{"formula": "TaW₃Se₈", "sg": "No. 44", "case": "+1% [100] uniaxial strain", "xc": "LDA", "D(E) averaged from about 0.4 eV below to about 0.4 eV above EF [states/eV per atom]": 0.282}
{"formula": "Ti2Mo2Se3Te5", "sg": "Cm", "case": "at 8 GPa", "xc": "LDA", "D(E) averaged from about 0.4 eV below to about 0.4 eV above EF [states/eV per atom]": 0.694}
{"formula": "ZrTi₃Co₂Ni₂Ge₄", "sg": "No. 6", "case": "pressurized to 4.5 GPa", "xc": "r2SCAN", "D(E) averaged from about 0.4 eV below to about 0.4 eV above EF [states/eV per atom]": 0.675}
{"formula": "As10Te3", "sg": "R-3m", "case": "at 6 GPa", "xc": "LDA", "remark": "doubtful", "D(E) averaged from about 0.4 eV below to about 0.4 eV above EF [states/eV per atom]": 0.222}
{"formula": "Rh₇Ni₅", "sg": "No. 25", "xc": "HSE12s", "D(E) averaged from about 0.4 eV below to about 0.4 eV above EF [states/eV per atom]": 0.476, "spin polarisation near the Fermi level [%]": -5.92, "largest on-site spin moment [μB]": 1.501}
{"formula": "Ti₂Rh₂Co₂ZnAl", "sg": "No. 74", "xc": "LDA", "D(E) averaged from about 0.4 eV below to about 0.4 eV above EF [states/eV per atom]": 0.590}
{"formula": "FeZn₂", "sg": "No. 139", "case": "ferromagnetic alignment", "xc": "BEEF-vdW", "D(E) averaged from about 0.4 eV below to about 0.4 eV above EF [states/eV per atom]": 0.473, "spin polarisation near the Fermi level [%]": -29.67, "largest on-site spin moment [μB]": 2.475}
{"formula": "ZnPbO₃", "sg": "No. 155", "case": "ordering with R32 symmetry, 71% of pairs unlike", "xc": "PBEsol", "D(E) averaged from about 0.4 eV below to about 0.4 eV above EF [states/eV per atom]": 0.417, "energy relative to the ordered R3c structure [meV/atom]": 29.50}